Simulation summary

r²SCAN+rVV10 run on Nb2O5 glass, reaction Nb-O + NH3 → Nb-NH2 + H-O of one molecule with one Nb-O bond, after reaction at a single typical 2.01 Å bond, target Nb originally 5-fold coordinated by O, leaving O 3-fold by Nb at 105° and 124° to the bond (remark: a learned potential made the glass; other bonds change too) finished: Bader charge of the attacked Nb = 2.78 e, Bader charge of the leaving O = -1.25 e, Bader charge of the molecule's N = -1.30 e, Bader charge of the transferred H = 0.63 e